{"formula": "monoclinic HgPb2Cl4", "sg": "C2/m", "xc": "HISS", "theoretical bandgap [eV]": 3.06}
{"formula": "monoclinic ordered Hf0.5Zr0.5O2", "sg": "Pc", "xc": "DFT-HSE06", "theoretical bandgap [eV]": 5.58}
{"formula": "tetragonal Al4CN2O", "sg": "I-42m", "case": "external pressure of 6 GPa", "xc": "DD-r2SCANH", "theoretical bandgap [eV]": 3.75}
{"formula": "triclinic In2SnSi3O11", "sg": "P1", "xc": "r2SCAN+D3(BJ)", "theoretical bandgap [eV]": 2.80}
{"formula": "Cs2LiAlCl6", "sg": "Fm-3m", "xc": "DFT-HSE06", "theoretical bandgap [eV]": 5.29}
{"formula": "1T-HfS2", "sg": "P-3m1", "xc": "DD-RSH-CAM", "theoretical bandgap [eV]": 1.85, "measured": "band gap = 1.96 eV"}
{"formula": "trigonal Ga6N5As", "sg": "P31m", "xc": "DFT-r2SCAN", "theoretical bandgap [eV]": 1.44}
{"formula": "orthorhombic PtAu3", "sg": "Pmm2", "xc": "HSE12s", "theoretical bandgap [eV]": 0.00}